formula; system; theory; remark; result
hydroxylated β-Ga2O3(010), with 5.8 terminal OH and 5.8 bridging OH per nm²; "surface Ga atom (bonded to 5 O, and to N of the adsorbate; 1.7 Å below the adsorbate-free surface's top heavy atom) beside the adsorbed product of the step O-H* + Hf(NMe2)4 → O-Hf(NMe2)3* + HNMe2, coverage 0.73 per nm²"; HSE06 ΔSCF on r2SCAN+rVV10 geometries; "its lab check passed, but had no case like this; its calibration, in a metal, may not carry over; the product may have lower forms"; core-level Ga 2p3/2 binding energy (from the vacuum level of the adsorbate-free surface, calibrated to one measured line) 1122.26 eV
am-InGaZnO₄ with a surface OH concentration of 6.9 per nm²; "surface Ga atom (bonded to 4 O, and to S of the adsorbate; 2.4 Å below the adsorbate-free surface's top heavy atom) beside intact adsorbed EtSH, coverage 0.86 × 10¹⁴ cm⁻²"; HSE06 ΔSCF on r2SCAN+rVV10 geometries; "its lab check passed, but had no case like this; one small patch, and a learned potential made the glass; the surface is metastable, as it has a lower form; its calibration, in a metal, may not carry over"; core-level Ga 2p3/2 binding energy (from the vacuum level of the adsorbate-free surface, calibrated to one measured line) 1122.35 eV
GaN(10-10), with one F on each top Ga and one H on each top N; -; HSE06 ΔSCF on r2SCAN+rVV10 geometries; "its lab check passed, but had no case like this; its calibration, in a metal, may not carry over"; core-level Ga 2p3/2 binding energy (interior line, about 6 Å deep, from the vacuum level, calibrated to one measured line) 1123.79 eV
silanol-terminated SiO₂ (α-cristobalite, (101) face) with 4.9 single ≡Si–OH sites per nm²; Ga atom (bonded to 3 C, and to O of the surface) of intact adsorbed GaEt3, coverage 0.61 × 10¹⁴ cm⁻²; r2SCAN ΔSCF on r2SCAN+rVV10 geometries; "its lab check passed, but had no case like this; its calibration, in a metal, may not carry over"; core-level Ga 2p3/2 binding energy (from the vacuum level of the adsorbate-free surface, calibrated to one measured line) 1121.63 eV
GaAs(100)-(2×2), ending in As dimers with one H each; -; PBEsol ΔSCF on r2SCAN+rVV10 geometries; "its lab check passed, but had no case like this; its calibration, in a metal, may not carry over"; "core-level Ga 2p3/2 binding energy (interior line, about 6 Å deep, from the vacuum level, calibrated to one measured line) 1121.33 eV; core-level As 3d5/2 binding energy (interior line, about 6 Å deep, from the vacuum level, calibrated to one measured line) 45.55 eV"